DFT results

amorphous InGaZnO4 quenched at 3 K/ps, O atom (bonded to 1 In, 1 Ga and 1 Zn; 3.61 Å from the defect) at an O vacancy holding one H (charge +1; as H on metal; the missing O was bonded to 3 In and 1 Zn; nearest metals Zn at 2.0 Å, In at 2.0 Å, In at 2.7 Å, In at 3.1 Å and Ga at 3.3 Å) by LAK on r²SCAN geometries (remark: such values missed their lab check; a learned potential made the glass) -> ¹⁷O QCC (C_Q) 5.01 MHz